crystal & system & theory & remark & result \\
\hline
aminated monoclinic HfO2(001), with 3.8 bridging NH2 and 3.8 bridging OH per nm² & reaction N-H* + MoO2Cl2 → N-MoO2Cl* + HCl at a full inhibitor layer of aniline (bound by aniline + NH2* → C6H6N* + NH3; 3.8 per nm²), less one molecule per cell,, 1.06 nm² cell, gas at 10 Pa & transition-state theory on HSE06-D3(BJ)//r²SCAN+rVV10 & not checked against measurements; the slab has a lower form; with estimated vibrations & −k$_{B}$ d ln k$_{des}$/d(1/T) of the gaseous product at 400 °C 0.55 eV; base-10 logarithm of the product desorption rate constant in s⁻¹ at 400 °C 11.4 \\
methyl-terminated amorphous SiO$_{2}$ with residual OH (2.8 Si-CH$_{3}$ and 1.4 OH per nm²), a model of SiOCH & reaction O-H* + Ir(MeCp)(chd) → O-Ir(chd)* + MeCpH (Ir(MeCp)(chd) = (1,3-cyclohexadiene)(methylcyclopentadienyl)iridium), 1.45 nm² cell, gas at 10 Pa & transition-state theory on ωB97M-V//r²SCAN+rVV10 & not checked against measurements; one patch of a glass that a learned potential made; the slab may have a lower form & −k$_{B}$ d ln k$_{des}$/d(1/T) of the gaseous product at 250 °C 1.20 eV; base-10 logarithm of the product desorption rate constant in s⁻¹ at 250 °C 6.8 \\